When orthorhombic In₂AlN₃ (Cmc2₁, orthorhombic) is calculated with r2SCAN+rVV10, the lattice thermal conductivity κa at 300 K from r2SCAN BTE calculations is 45.12 W m⁻¹ K⁻¹, the lattice thermal cond. κ_latt ∥ b (T = 300 K, r2SCAN, Boltzmann eq.) is 51.25 W m⁻¹ K⁻¹, the lattice thermal conductivity along the c axis at 300 K (BTE, r2SCAN) is 53.54 W m⁻¹ K⁻¹, the phonon mean free path at 50% cumulative lattice thermal conductivity at 300 K (BTE, r2SCAN) is 397.2 nm, the average lattice thermal conductivity κL at 300 K without isotope scattering (Boltzmann transport equation, r2SCAN) is 50.26 W m⁻¹ K⁻¹ and the four-phonon scattering rate of heat-carrying phonons normalized to their total rate at 300 K (Boltzmann equation, r2SCAN functional) is 4.3 %.